a P vacancy near the interface of Al2O3 on In-terminated InP(001), 4.9 Å into the InP from interface 2, the lower cation-terminated (001) face of InP against Al2O3, at a site bonded to 4 In
functional: HISS
remark: one site in one model; a metastable level in HSE06; the same calculation in HSE06 missed its lab check
+3/+2 CTL relative to the InP VBM: 0.64 eV
+2/+1 CTL relative to the InP VBM: 0.36 eV
+1/0 CTL relative to the InP VBM: 1.38 eV
0/-1 CTL relative to the InP VBM: 1.25 eV